Calculated properties

optB88-vdW on rev-vdW-DF2 geometries predicts that an ordered monolayer of the carboxylic acid C11H5F17O2 (R-COOH → RCOO* + H*, R = 1H,1H,2H,2H-perfluorodecyl, H* on a surface anion) on unpassivated (110) face of rutile-structured TiO₂ (2.61 molecules/nm², 1 per cell) (remark: not checked against measurements; sensitive to the slab's thickness) has a reaction energy per molecule (from the uncoated surface and the gas, negative if favourable) of -3.01 eV.
BEEF-vdW on rev-vdW-DF2 geometries predicts that an ordered monolayer of the carboxylic acid C5H10O2 (R-COOH → RCOO* + ½ H2, R = butyl) on bare Ni(111) (3.85 molecules per nm², 1 per cell) (remark: not checked against measurements) has a reaction energy per molecule (from the uncoated surface and the gas, negative if favourable) of -0.85 eV and a work function of the uncoated surface of 5.28 eV.
optB88-vdW on rev-vdW-DF2 geometries gives an ordered monolayer of the thiol C12H10S (R-SH → RS* + ½ H2, R = biphenyl-4-yl) on adsorbate-free Ir(111) surface (4.49 molecules/nm², 2 per cell) (remark: not checked against measurements; a thicker slab probably binds a little more strongly) a reaction energy per molecule (from the uncoated surface and the gas, negative if favourable) of -2.23 eV.